First-principles data

Within r²SCAN ΔSCF on r²SCAN+rVV10 geometries, a C atom (in C4H10Al; bonded to 2 H, C and Al; one of 2 alike) of reacted AlEt3 (split into C4H10Al (on O) and C2H5 (on Si)) on dehydrated a-SiO2 surface carrying free OH groups (1.4 per nm²) alongside strained, exposed Si atoms (surface coverage 0.69 nm⁻²) (remark: its lab check passed, but had no case like this; one small patch, and a learned potential made the glass; the surface is metastable, as it has a lower form; other products may be lower) is found to have a core-level C 1s binding energy (from the vacuum level of the adsorbate-free surface, calibrated to one measured line) of 289.16 eV.